First-principles data

Task: estimate the DFT-r2SCAN result for the (10-10) surface of Nb3Mo4 in R-3m.
Answer: γ_surf 3.0 J/m^2

Q: What does DFT-r2SCAN give for chalcopyrite silver aluminum sulfide?
A: The formation enthalpy is -0.9 eV/atom.

Q: What does DFT-HSE06 give for NaInSb4 in F222, No. 22?
A: The calculated lowest direct bandgap is 1.52 eV.

Task: estimate the DFT-HSE06 result for TeSe2 in P-1, No. 2.
Answer: calculated lowest direct bandgap 0.67 eV

Task: estimate the r2SCANh result for Li3La6ZnIn3Se16 in R3c, No. 161.
Answer: net spin moment 0.0 μ_B/atom

Task: estimate the DFT-PBEsol result for ScZrN2 in P63/mmc, No. 194.
Answer: elastic shear modulus 170 GPa and E 411 GPa

Q: What does DFT-r2SCAN give for Cr3Tc2C4 in R3m?
A: The formation enthalpy is 0.1 eV/atom.

Task: estimate the DFT-r2SCAN result for CdSn2GeSe4 in R3m, No. 160.
Answer: mass per unit volume 5.62 g cm⁻³, energy relative to competing phases 75 meV/atom and cohesive energy Ec 3.10 eV/atom

Task: estimate the DFT-r2SCAN result for half-Heusler zirconium nickel tin.
Answer: net spin moment 0.0 μ_B/atom

Q: What does DFT-HSE06 give for KCuSiTe3 in P213, No. 198?
A: The calculated lowest direct bandgap is 2.01 eV.

Q: What does r2SCAN+rVV10 give for alpha-titanium nitride bromide in Pmmn, No. 59?
A: The mass per unit volume is 4.30 g cm⁻³, the energy relative to competing phases is -47 meV/atom and the cohesive energy Ec is 5.37 eV/atom.

Q: What does phonons alone in r2SCAN, at 300 K give for Zr2B2C in R-3m, No. 166 (spin-orbit: if heavy)?
A: The electron-phonon resistivity ρe-ph at room temperature is 7.76 μΩ cm and the electron mean free path λ at room temperature (r2SCAN, with any SOC correction) is 35.8 nm.